DFT results

[scalar-relativistic Hartree-Fock] pair of neutral P and Rb atoms in vacuum, lowest-energy state found, zero impact parameter, as a function of c.m. collision energy (remark: not checked against measurements): distance of closest approach at 1 eV = 2.449 Å, distance of closest approach at 3 eV = 2.166 Å, distance of closest approach at 10 eV = 1.688 Å, distance of closest approach at 30 eV = 1.364 Å, distance of closest approach at 100 eV = 1.053 Å, distance of closest approach at 300 eV = 0.763 Å
[ωB97M-V//ωB97X-D3(BJ)] dissociative electron attachment to gas-phase ICl yielding Cl⁻ and I (remark: not checked against measurements): thermodynamic threshold energy at 0 K = -1.55 eV
[HSE06 on r2SCAN geometries] amorphous InGaZnO4, Ga atom (bonded to 4 O; 2.80 Å from the defect) at interstitial H (charge +1; as a hydroxyl; nearest metals Ga at 2.4 Å, In at 2.6 Å, Ga at 2.8 Å, Ga at 2.9 Å and Zn at 3.0 Å) (remark: such values missed their lab check; a learned potential made the glass; includes a lasting rearrangement of the glass): ⁷¹Ga quadrupolar coupling constant C_Q = 23.1 MHz
[r2SCAN+rVV10] antipolar o-ZrO2 (011) film (Pbca, freestanding, 8 cation layers thick), orientation given for a 10.1 × 5.3 × 5.1 Å bulk cell, each surface carrying 3 adsorbed H2O per 74 Å² (remark: not checked against measurements; sensitive to the arrangement of H): eff. coordination no., cation layer 7 from the higher-vacuum-level side = 6.9, eff. coordination no., cation layer 8 from the higher-vacuum-level side = 5.7
[transition-state theory on HSE06-D3(BJ)//r2SCAN+rVV10] a-Si3N4 slab terminated by NH2 (4.3 nm⁻²) and NH (4.3 nm⁻²), reaction benzaldehyde → C7H6O* (in which the surface's Si-N bond parts), A = 1.16 nm², P = 10 Pa (remark: r2SCAN+rVV10 missed its lab check on sticking probabilities; its edge-sharing tetrahedra may be unusually reactive; one patch of a glass that a learned potential made; the product can fall back, so it assumes a further step that takes 1 s; the slab has a lower form): log10 of net reaction events per site per second at 150 °C, disregarding competing reactions = -7.0, log10 of net reaction events per site per second at 250 °C, disregarding competing reactions = -6.0, log10 of net reaction events per site per second at 350 °C, disregarding competing reactions = -5.5, log10 of net reaction events per site per second at 450 °C, disregarding competing reactions = -6.2
[r2SCAN+rVV10//rev-vdW-DF2] the reaction tmm* → CH2C(CH)CH2* + H* on N-terminated ε-TaN(10-11), tmm: trimethylenemethane (remark: not checked against measurements): surface reaction energy ΔE, each adsorbate in its own cell = -0.29 eV
[HSE06//r2SCAN+rVV10] GaN (0001) face bearing H2O on one in four first-layer Ga atoms and OH on all the others, once it has adsorbed 5.7 HCl/nm², lateral cell area of 1.05 nm² (remark: a rebuilt layer, which a real surface needn't reach; the polar slab has an unscreened field; the starting surface has a lower form): valence band edge of the top half of the slab, referenced to the vacuum level = -7.92 eV, LUMO level of the upper half of the slab relative to vacuum = -3.56 eV
[GGA-PBEsol] single Mn atom adsorbed on clean AlN(10-10) (remark: the same calculation in r2SCAN+rVV10 missed its lab check on metal adatoms): E_ad, free-atom reference (negative for exothermic adsorption) = -2.392 eV
[ωB97M-V//ωB97X-D3(BJ)] the gas-phase dissociative electron attachment e⁻ + SnH2Me → SnHMe⁻ + H (remark: not checked against measurements): thermodynamic threshold energy at 0 K = 1.10 eV
[B2GP-PLYP-D3(BJ)//ωB97X-D3(BJ)] gas-phase electron-impact dissociative ionization Sn(SH) + e⁻ → SH⁺ + Sn + 2e⁻ (remark: not checked against measurements; an atom's spin-orbit lowering may be too small): thermodynamic threshold energy at 0 K = 13.28 eV
[PBE0-D3(BJ)//ωB97X-D3(BJ)] the gas-phase ion-pair formation e⁻ + HfCl3(OCH2CF3) → HfCl3⁺ + OCH2CF3⁻ + e⁻ (remark: not checked against measurements): thermodynamic threshold energy at 0 K = 10.61 eV
[LDA] polar orthorhombic (Pca21) Hf0.5Zr0.5O2 with Ce on 3.12% of the cation sites, no applied stress, one quasirandom Zr16Hf15CeO64 supercell, single-domain homogeneous reversal, Pbcm-mediated, O crossing from one side of the cation planes to the other (remark: not checked against measurements): barrier height for polarization switching = 146.8 meV per formula unit, total energy change on polarization reversal with the dopant configuration frozen = 0.0 meV per formula unit, half the switched polarization along c = 67.6 μC/cm2
[r²SCAN] GaN (P63mc) with Zn on 2.78% of the Ga sites (1.2×10²¹ cm⁻³), periodic array of neutral dopants, at the undoped r2SCAN lattice, no spin-orbit coupling (remark: not checked against measurements; the mass is rough, as the band is strongly mixed): v_doped/v_undoped (band velocity at the Fermi surface, supercell folding corrected) = 0.94
[r2SCAN+rVV10] wurtzite Al0.75Sc0.25N with As on 8.33% of the anion sites, stress-free, one quasi-random Al36Sc12N44As4 cell: average volume per cation = 23.81 Å³, ratio of the c to the a lattice parameter = 1.531, mean internal coordinate u = 0.3960
[PBE0-D3(BJ)//ωB97X-D3(BJ)] electron-impact fragmentation of TaO(OH)2 gas into the cation Ta(OH)2⁺ and the atomic anion O⁻ (remark: not checked against measurements; a ground state's spin is unsure): thermodynamic threshold energy at 0 K = 13.30 eV
[PBEsol ΔSCF on r2SCAN+rVV10 geometries] Ir(111) slab with a p(2×2) array of O adatoms in threefold fcc positions (¼ monolayer), surface Ir atom (bonded to O and 9 Ir, and to Sn of the adsorbate; 1.2 Å below the adsorbate-free surface's top heavy atom) beside intact adsorbed Sn(NMe2)4, θ = 0.98 nm⁻² (remark: its lab check passed, but had no case like this; partly dissociated, with a bond stretched by over 18%): binding energy of the Ir 4f7/2 photoemission line (zero at the Fermi level, calibrated using one measured line) = 60.75 eV, Ir 4f7/2 CLS relative to the substrate component = -0.06 eV